{"compound": "LaMgPtGe₂", "space_group": "I4̄m2, tetragonal", "system": "on the lattice of SrMgPtGe2", "method": "optB88-vdW", "density of states within about 0.2 eV of the Fermi level [states/eV per atom]": 0.282}
{"compound": "In₃B₂NAs₄", "space_group": "R3m, rhombohedral", "method": "r2SCAN", "density of states within about 0.2 eV of the Fermi level [states/eV per atom]": 0.120}
{"compound": "InNiBi", "space_group": "F4̄3m, cubic", "system": "on the lattice of InNiSb", "method": "PBEsol", "density of states within about 0.2 eV of the Fermi level [states/eV per atom]": 0.376, "mean Fermi velocity [10⁵ m/s]": 8.079, "largest spin moment on one atom [μB]": 0.000}
{"compound": "Mg₂Si", "space_group": "P4/nmm, tetragonal", "method": "vdW-DF2", "density of states within about 0.2 eV of the Fermi level [states/eV per atom]": 0.299}
{"compound": "Nd₂AuZnSi₂", "space_group": "P6̄m2, hexagonal", "system": "at 6 GPa", "method": "PBEsol", "remark": "doubtful: the average over energy may be far from the value at the Fermi level itself, and can even change the other way", "density of states within about 0.2 eV of the Fermi level [states/eV per atom]": 2.741}
{"compound": "Ta₅Zn", "space_group": "P6̄2m, hexagonal", "method": "PBEsol", "density of states within about 0.2 eV of the Fermi level [states/eV per atom]": 1.328}
{"compound": "Ti₅Pt₃", "space_group": "Im3̄m, cubic", "method": "LDA", "density of states within about 0.2 eV of the Fermi level [states/eV per atom]": 0.888}
{"compound": "Ti₂CoGa", "space_group": "F4̄3m, cubic", "method": "PBEsol", "density of states within about 0.2 eV of the Fermi level [states/eV per atom]": 0.897, "mean Fermi velocity [10⁵ m/s]": 1.493, "spin polarisation near the Fermi level [%]": 97.87, "largest spin moment on one atom [μB]": 1.096}